DFT results

When Pt<sub>3</sub>SSe<sub>3</sub>Te<sub>2</sub> (space group No. 156) is calculated with rVV10, the min. optical phonon freq. at Γ (imag. as negative) is 23.57 cm-1.

We ran r2SCAN+SOC on Bi<sub>2</sub>Pd<sub>8</sub>PtNi (space group No. 12) (at 4.5 GPa) and found that its atomic volume is 15.7 Å³ per atom.